First-principles data

[GGA-PBEsol] TiAl2 (Cmmm), (010) surface, 12.1 Å film: density of states within about 0.2 eV of the Fermi level = 0.482 states/eV per atom
[GGA-PBE] VNiSi (F-43m): density of states within about 0.2 eV of the Fermi level = 1.333 states/eV per atom, mean Fermi velocity = 1.338 10⁵ m/s, spin polarisation near the Fermi level = 83.88 %, shear modulus (Hill average) = 72.66 GPa, Young's modulus (Hill average) = 190.8 GPa, elastic constant C11 = 245.4 GPa
[GGA-PBEsol] MoWSi₄(110) (No. 12), 11.8 Å thick: density of states within about 0.2 eV of the Fermi level = 0.440 states/eV per atom
[PBEsol+D3(BJ)] LiZn3 (P63/mmc), (0001) surface, 8.6 Å film: density of states within about 0.2 eV of the Fermi level = 0.294 states/eV per atom